Calculated properties

Task: estimate the DFT-PBE result for a neutral Si vacancy (site 2 of 2) in Sn3GeSi2N8 in Pm (28-atom cell, from the pure elements) (remark: doubtful).
Answer: formation energy 10.32 eV

Task: estimate the RPBE result for Pd2Au3Sb2Si3 in P2/m.
Answer: formation energy 0.02 eV per atom

Task: estimate the DFT-PBEsol result for a neutral vacancy in β-tin Si in No. 141 (vs. pure elements, 32 atoms/cell).
Answer: formation energy 1.12 eV
Experiment gives Si (Fd-3m) a vacancy formation energy of 4 eV (single crystal, approximate value, deduced from VH4 complex concentration, quenching of hydrogen-doped samples).

Q: What does DFT-PBE give for the NbAs2(100) surface in No. 12 (16.4 Å slab)?
A: The mean distance to the nearest neighbour is 2.634 Å, the distance between the film's outermost nuclei is 14.79 Å and the shortest distance between two atoms is 2.505 Å.

Task: estimate the DFT-PBE result for a Zr-for-Ti substitution in γ-AlTi (12.5% Zr doping).
Answer: density of states within about 0.4 eV of the Fermi level 0.856 states/eV per atom

Task: estimate the optB88-vdW result for a P-for-S substitution (site 4 of 4) in NbMo3S8 in No. 187 (12.5% P doping) (remark: doubtful).
Answer: density of states within about 0.4 eV of the Fermi level 0.381 states/eV per atom

Task: estimate the DFT-PBE result for the (10-10) surface of Cu2Al3 in P-3m1 (10.8 Å film).
Answer: mean distance to the nearest neighbour 2.481 Å, distance between the film's outermost nuclei 9.636 Å and shortest distance between two atoms 2.456 Å

Q: What does revPBE give for the (10-10) surface of wurtzite AlAs in P63mc (14.0 Å film)?
A: The ionization potential is 5.09 eV.
As measured, AlAs (F-43m) has an ionisation energy of 6 eV.